With r²SCAN, we obtain for Cs5AuO2Te [P4/mmm, tetragonal] ([001] axis strained by +1.5%, remaining dimensions unchanged) an E_onset (α = 10 μm⁻¹) of 2.725 eV, a spectral reflectance at 589 nm of 12.69 %, an index of refraction n for 589 nm light of 2.107, a k (589 nm) of 0.021, an index of refraction n for 193 nm light of 1.433 and a k (193 nm) of 0.926.

Calculations on Na2LiSbSe4 [I-4, tetragonal] (using the Na2LiPSe4 cell parameters) with r²SCAN yield an E_onset (α = 10 μm⁻¹) of 2.383 eV, a spectral reflectance at 589 nm of 24.80 %, an index of refraction n for 589 nm light of 2.982, a k (589 nm) of 0.069, an index of refraction n for 193 nm light of 1.887 and a k (193 nm) of 1.400.

Calculations on VNbO5 [P4/nmm, tetragonal] with rev-vdW-DF2 yield an E_onset (α = 10 μm⁻¹) of 2.478 eV, a spectral reflectance at 589 nm of 24.50 %, an index of refraction n for 589 nm light of 2.953, a k (589 nm) of 0.135, an index of refraction n for 193 nm light of 1.976 and a k (193 nm) of 1.409.

With r²SCAN, we obtain for calcium hydride fluoride [Pmmn, orthorhombic] an E_onset (α = 10 μm⁻¹) of 4.707 eV, a spectral reflectance at 589 nm of 6.968 %, an index of refraction n for 589 nm light of 1.717, a k (589 nm) of 0.000, an index of refraction n for 193 nm light of 1.846 and a k (193 nm) of 0.733.

Calculations on aluminum tetraoxycarbide [Cmc21, orthorhombic] (under +2.25% shear between [010] and [100]) with evGW0@r²SCAN yield an E_onset (α = 10 μm⁻¹) of 7.149 eV, a spectral reflectance at 589 nm of 6.573 %, an index of refraction n for 589 nm light of 1.690, a k (589 nm) of 0.000, an index of refraction n for 193 nm light of 1.980 and a k (193 nm) of 0.003. Experiment gives unstrained Al4CO4 (orthorhombic) a refractive index of 1.985 (at 589 nm, least principal value).

Calculations on SrHfSb2O8 [P-3] (on the lattice of SrHfP2O8) with HSE yield an E_onset (α = 10 μm⁻¹) of 4.914 eV, a spectral reflectance at 589 nm of 11.14 %, an index of refraction n for 589 nm light of 2.002, a k (589 nm) of 0.000, an index of refraction n for 193 nm light of 2.151 and a k (193 nm) of 0.729.

Calculations on SnPbMg2Se2Te2 [P3m1] (-2% biaxial strain in the (0001) plane) with r²SCAN yield an E_onset (α = 10 μm⁻¹) of 2.352 eV, a spectral reflectance at 589 nm of 32.31 %, an index of refraction n for 589 nm light of 3.630, a k (589 nm) of 0.119, an index of refraction n for 193 nm light of 1.699 and a k (193 nm) of 1.647.

With WC, we obtain for Li3N [P6/mmm] an E_onset (α = 10 μm⁻¹) of 1.901 eV, a spectral reflectance at 589 nm of 28.10 %, an index of refraction n for 589 nm light of 3.032, a k (589 nm) of 0.781, an index of refraction n for 193 nm light of 1.288 and a k (193 nm) of 0.702. When Li3N (P6/mmm) is measured, the refractive index is 2.12 (at 589 nm, only one index listed).

With HSE, we obtain for CdBe2S3 [Cc] an E_onset (α = 10 μm⁻¹) of 4.878 eV, a spectral reflectance at 589 nm of 15.68 %, an index of refraction n for 589 nm light of 2.311, a k (589 nm) of 0.000, an index of refraction n for 193 nm light of 3.102 and a k (193 nm) of 0.964.

Calculations on indium monosulfide [Pnnm, orthorhombic] (under +3.38% shear between [010] and [100]) with mBJ yield an E_onset (α = 10 μm⁻¹) of 2.630 eV, a spectral reflectance at 589 nm of 24.67 %, an index of refraction n for 589 nm light of 2.974, a k (589 nm) of 0.000, an index of refraction n for 193 nm light of 1.830 and a k (193 nm) of 1.785.

Calculations on cubic SrTiO3 [Pm-3m] (+3% shear strain between [001] and [110]) with GGA-PBEsol yield an E_onset (α = 10 μm⁻¹) of 2.594 eV, a spectral reflectance at 589 nm of 23.98 %, an index of refraction n for 589 nm light of 2.919, a k (589 nm) of 0.036, an index of refraction n for 193 nm light of 1.933 and a k (193 nm) of 0.746. Experimentally, unstrained SrTiO3 (Pm-3m) has a refractive index of 2.2907 (at 1400 nm).

With GGA-PBEsol, we obtain for hexagonal LiO [P63/mmc] (+1.5% uniaxial strain along [1-100]) an E_onset (α = 10 μm⁻¹) of 4.138 eV, a spectral reflectance at 589 nm of 10.88 %, an index of refraction n for 589 nm light of 1.984, a k (589 nm) of 0.026, an index of refraction n for 193 nm light of 1.833 and a k (193 nm) of 0.016.

With LAK, we obtain for Fr2TeCl6 [Fm-3m] (+2.4% biaxial strain in the (110) plane) an E_onset (α = 10 μm⁻¹) of 3.213 eV, a spectral reflectance at 589 nm of 12.83 %, an index of refraction n for 589 nm light of 2.116, a k (589 nm) of 0.000, an index of refraction n for 193 nm light of 0.280 and a k (193 nm) of 0.633.

Calculations on ZrSnSi2O8 [I-4, tetragonal] (+3% biaxial strain in (001), no Poisson relaxation) with r²SCAN yield an E_onset (α = 10 μm⁻¹) of 3.795 eV, a spectral reflectance at 589 nm of 12.86 %, an index of refraction n for 589 nm light of 2.118, a k (589 nm) of 0.000, an index of refraction n for 193 nm light of 2.407 and a k (193 nm) of 0.567.

With GGA-PBEsol, we obtain for NaCd2InS4 [Fmm2] an E_onset (α = 10 μm⁻¹) of 2.728 eV, a spectral reflectance at 589 nm of 19.81 %, an index of refraction n for 589 nm light of 2.574, a k (589 nm) of 0.259, an index of refraction n for 193 nm light of 2.107 and a k (193 nm) of 1.521.

Calculations on Ca4Ga6O12S [I-43m] with DD-r²SCANH yield an E_onset (α = 10 μm⁻¹) of 6.672 eV, a spectral reflectance at 589 nm of 5.682 %, an index of refraction n for 589 nm light of 1.626, a k (589 nm) of 0.000, an index of refraction n for 193 nm light of 1.950 and a k (193 nm) of 0.079.

With MS1, we obtain for AlSeCl [Pmmn, orthorhombic] an E_onset (α = 10 μm⁻¹) of 4.018 eV, a spectral reflectance at 589 nm of 16.56 %, an index of refraction n for 589 nm light of 2.372, a k (589 nm) of 0.000, an index of refraction n for 193 nm light of 2.637 and a k (193 nm) of 0.847.

With r²SCAN+rVV10, we obtain for PbS [Amm2] an E_onset (α = 10 μm⁻¹) of 1.964 eV, a spectral reflectance at 589 nm of 39.26 %, an index of refraction n for 589 nm light of 4.245, a k (589 nm) of 0.667, an index of refraction n for 193 nm light of 1.204 and a k (193 nm) of 1.998. In experiments on PbS (Fm-3m), the refractive index is 4.1.

Calculations on Ca4HfPtO8 [P2/m, monoclinic] ((010)-plane biaxial strain: -4.5%) with HSE yield an E_onset (α = 10 μm⁻¹) of 4.501 eV, a spectral reflectance at 589 nm of 12.54 %, an index of refraction n for 589 nm light of 2.096, a k (589 nm) of 0.000, an index of refraction n for 193 nm light of 2.129 and a k (193 nm) of 0.785.

Calculations on chalcostibite copper antimony disulfide [Pnma, orthorhombic] with rev-vdW-DF2 yield an E_onset (α = 10 μm⁻¹) of 1.412 eV, a spectral reflectance at 589 nm of 48.34 %, an index of refraction n for 589 nm light of 4.354, a k (589 nm) of 2.246, an index of refraction n for 193 nm light of 1.627 and a k (193 nm) of 1.915.

Calculations on selenium dioxide [Pmc21, orthorhombic] (+1.5% biaxial strain in (100), no Poisson relaxation) with PBE0 yield an E_onset (α = 10 μm⁻¹) of 6.309 eV, a spectral reflectance at 589 nm of 10.25 %, an index of refraction n for 589 nm light of 1.942, a k (589 nm) of 0.000, an index of refraction n for 193 nm light of 3.149 and a k (193 nm) of 0.360. As measured, unstrained SeO2 (P42/mbc) has a refractive index of 1.76 (at 589 nm).

Calculations on KAlSe2 [I4/mcm] (+2.4% biaxial strain in the (001) plane) with HSE yield an E_onset (α = 10 μm⁻¹) of 4.779 eV, a spectral reflectance at 589 nm of 13.53 %, an index of refraction n for 589 nm light of 2.164, a k (589 nm) of 0.000, an index of refraction n for 193 nm light of 2.588 and a k (193 nm) of 1.585.

With HSE, we obtain for As2TeO6 [Cmce] an E_onset (α = 10 μm⁻¹) of 3.703 eV, a spectral reflectance at 589 nm of 15.42 %, an index of refraction n for 589 nm light of 2.293, a k (589 nm) of 0.018, an index of refraction n for 193 nm light of 2.187 and a k (193 nm) of 0.949.

Calculations on RaPtCl6 [R-3m, rhombohedral] ((0001)-plane biaxial strain: +1.5%) with DFT-LDA yield an E_onset (α = 10 μm⁻¹) of 2.393 eV, a spectral reflectance at 589 nm of 20.68 %, an index of refraction n for 589 nm light of 2.660, a k (589 nm) of 0.132, an index of refraction n for 193 nm light of 1.929 and a k (193 nm) of 0.512.